DFT results

ScNiCu in Pnma, spin-orbit: if heavy by anisotropic Eliashberg theory in r2SCAN => r2SCAN superconducting critical temperature from the anisotropic Eliashberg equations with any spin–orbit coupling (SOC) correction applied 0.0 K
Mo$_2$B$_3$ in P6$_3$/mmc by anisotropic Eliashberg theory in r2SCAN => r2SCAN superconducting critical temperature from the anisotropic Eliashberg equations with any spin–orbit coupling (SOC) correction applied 10.0 K
TiCuSi in Pnma by anisotropic Eliashberg theory in r2SCAN => r2SCAN superconducting critical temperature from the anisotropic Eliashberg equations with any spin–orbit coupling (SOC) correction applied 0.0 K
ScIn$_2$Se$_4$ in R$\bar{3}$m by anisotropic Eliashberg theory in r2SCAN => r2SCAN superconducting critical temperature from the anisotropic Eliashberg equations with any spin–orbit coupling (SOC) correction applied 6.9 K
CdSc$_2$O$_2$ in I4/mmm by anisotropic Eliashberg theory in r2SCAN => r2SCAN superconducting critical temperature from the anisotropic Eliashberg equations with any spin–orbit coupling (SOC) correction applied 0.0 K
ScZr4N4 in I4/m by anisotropic Eliashberg theory in r2SCAN => r2SCAN superconducting critical temperature from the anisotropic Eliashberg equations with any spin–orbit coupling (SOC) correction applied 13.1 K
AlB2-type NbB2 in P6/mmm by anisotropic Eliashberg theory in r2SCAN => r2SCAN superconducting critical temperature from the anisotropic Eliashberg equations with any spin–orbit coupling (SOC) correction applied 13.1 K
Ca$_3$Ga$_4$ in Immm by anisotropic Eliashberg theory in r2SCAN => r2SCAN superconducting critical temperature from the anisotropic Eliashberg equations with any spin–orbit coupling (SOC) correction applied 0.5 K
TbCoGa$_5$ in P4/mmm by anisotropic Eliashberg theory in r2SCAN => r2SCAN superconducting critical temperature from the anisotropic Eliashberg equations with any spin–orbit coupling (SOC) correction applied 0.0 K
Sc$_2$Cu$_5$Ga$_3$ in Cmc2$_1$ by anisotropic Eliashberg theory in r2SCAN => r2SCAN superconducting critical temperature from the anisotropic Eliashberg equations with any spin–orbit coupling (SOC) correction applied 0.0 K
Sc$_5$NbN$_4$ in C2/m by anisotropic Eliashberg theory in r2SCAN => r2SCAN superconducting critical temperature from the anisotropic Eliashberg equations with any spin–orbit coupling (SOC) correction applied 0.1 K
Zr$_9$TiIn$_2$ in P4/mmm by anisotropic Eliashberg theory in r2SCAN => r2SCAN superconducting critical temperature from the anisotropic Eliashberg equations with any spin–orbit coupling (SOC) correction applied 4.0 K